At the r2SCAN on r2SCAN+rVV10 geometries level, a surface Co atom (bonded to H and 9 Co; level with the adsorbate-free surface's top heavy atom; one of 4 alike) beside reacted CoCp2 (split into C10H8Co (on Co) and 2 × H (on Co)) on bare Co(0001) (coverage 1.19 per nm²) (remark: other products may be lower) shows a ground-state partial charge on Co from Bader analysis of 0.08 e, a Bader atomic charge q(Co) in the core-hole final state, hole charge counted of -0.04 e, a local spin magnetic moment on Co in the ground state of 1.82 μB, a local spin magnetic moment on Co in the core-hole state of 0.48 μB and a max–min spread in initial-state Co 2p3/2 chemical shifts among like atoms of 0.06 eV.